Computed values

amorphous phase of InGaZnO4, reaction Zn-O + H2 → Zn-H + H-O of one molecule with one Zn-O bond, at one 1.99 Å bond picked for a low product, with the attacked Zn bonded to 4 O, and the leaving O to 1 Ga, 1 Zn and 1 In at angles of 100° and 116° to the bond, at the transition state | r2SCAN+rVV10 (remark: a learned potential made the glass; other bonds change too; reducing the cations instead may be far more favourable) | Bader charge of the attacked Zn 1.32 e | Bader charge of the leaving O -1.27 e | Bader charge of the molecule's attacking H -0.03 e | Bader charge of the transferred H 0.04 e